Computed values

| crystal | space group | functional | result | measured |
|---|---|---|---|---|
| GaSb | P42/mnm | r2SCAN+rVV10 | conduction-band density-of-states effective mass 0.32 m_e; CB effective density of states at 300 K 4.5e+18 per cm³; energy distance from the lowest conduction band to the next 0.00 eV; hole effective mass 0.38 m_e; density of states effective mass of holes 0.81 m_e; Nv at 300 K 1.8e+19 per cm³ | GaSb (cubic, F-43m): hole mass 0.4 m_e |
| CH8BLiN2O | C2/c | r2SCAN+rVV10 | conduction-band density-of-states effective mass 3.5 m_e; CB effective density of states at 300 K 1.6e+20 per cm³; energy distance from the lowest conduction band to the next 0.00 eV; hole effective mass 14 m_e; density of states effective mass of holes 15 m_e; Nv at 300 K 1.4e+21 per cm³ | - |
| TiNa₆I₈ | R-3m | r2SCAN+U+rVV10 | conduction-band density-of-states effective mass 3.8 m_e; CB effective density of states at 300 K 1.8e+20 per cm³; ΔE to next CB (same spin) 0.62 eV; ΔE from CBM to opposite-spin CBM 0.81 eV; hole effective mass 14 m_e; density of states effective mass of holes 7.7 m_e | - |
| Zn2SeS | P3m1 | r²SCAN | conduction-band density-of-states effective mass 0.17 m_e; CB effective density of states at 300 K 1.8e+18 per cm³; energy distance from the lowest conduction band to the next 0.99 eV; hole effective mass 0.90 m_e; density of states effective mass of holes 1.6 m_e; Nv at 300 K 4.9e+19 per cm³ | - |
| SmSrTlBr₆ | P-31c | r2SCAN+rVV10 | conduction-band density-of-states effective mass 2.9 m_e; CB effective density of states at 300 K 1.2e+20 per cm³; energy distance from the lowest conduction band to the next 0.01 eV; hole effective mass 0.81 m_e; density of states effective mass of holes 0.77 m_e; Nv at 300 K 1.7e+19 per cm³ | - |
| K2Sr3Mn2(P2O7)3 | P21 | r2SCAN+U | conduction-band density-of-states effective mass 0.55 m_e; CB effective density of states at 300 K 1e+19 per cm³; ΔE to next CB (same spin) 0.53 eV; density of states effective mass of holes 12 m_e; Nv at 300 K 1.1e+21 per cm³; valence-band separation Ev1 − Ev2 within the VBM spin channel 0.01 eV | - |
| SnHfSrRaO₆ | F-43m | r²SCAN | conduction-band density-of-states effective mass 0.35 m_e; CB effective density of states at 300 K 5.2e+18 per cm³; energy distance from the lowest conduction band to the next 0.99 eV; hole effective mass 2.1 m_e; density of states effective mass of holes 7.0 m_e; Nv at 300 K 4.7e+20 per cm³ | - |
| OsN₅H₁₂OCl₃ | I4mm | r2SCAN+rVV10 | conduction-band density-of-states effective mass 12 m_e; CB effective density of states at 300 K 1e+21 per cm³; energy distance from the lowest conduction band to the next 0.00 eV; hole effective mass 9.0 m_e; density of states effective mass of holes 6.8 m_e; Nv at 300 K 4.5e+20 per cm³ | - |